DFT results

bromine-terminated silicon (100) in the 2×1 reconstruction (one Br at each end of every dimer), one impact of a neutral 25 eV He atom, incident along the normal, aimed at a point 0.1 Å from the highest Si atom, on a line that passes 0.77 Å from Br 2.1 Å above the top and 0.10 Å from Si at the top, slab at 0 K
functional: r2SCAN molecular dynamics
remark: one trajectory, not a mean
shortest distance reached between the projectile and any bromine atom: 1.14 angstrom
shortest distance reached between the projectile and any hydrogen atom: 1.32 angstrom
shortest distance reached between the projectile and any silicon atom: 1.08 angstrom
largest recoil energy imparted to any one silicon atom of the target: 1.48 eV
largest recoil energy imparted to any one bromine atom of the target: 1.68 eV